Computed values

Be2SiON2 (Cmc21)
functional: DFT-r2SCAN
mass per unit volume: 3.17 g cm⁻³
energy relative to competing phases: 28 meV atom⁻¹
atomization energy per atom: 6.01 eV/atom

Li11Co2N7 (P1, No. 1)
functional: DFT-r2SCAN
average volume per atom: 9.4 Å^3/atom

RbInBr2 (Pnma, No. 62)
functional: r2SCAN+rVV10
formation energy from the elements: -1.34 eV/atom

CaBe2(BO3)2 (R-3)
functional: r2SCAN+rVV10
mass per unit volume: 2.52 g cm⁻³
energy relative to competing phases: 126 meV atom⁻¹
atomization energy per atom: 6.48 eV/atom